Calculated properties

orthorhombic Al4InPAs4 in Imm2, no. 44, neutral hydrogen interstitial, 50-atom simulation cell, with respect to the elemental phases by optB88-vdW (remark: doubtful: it includes the strain energy of another functional's geometry) → formation energy 1.93 eV
monoclinic Ti3HfO8 in Cm, no. 8, neutral titanium self-interstitial, 36-atom simulation cell, with respect to the elemental phases by SCAN+rVV10 (remark: doubtful: it includes the strain energy of another functional's geometry) → formation energy 0.03 eV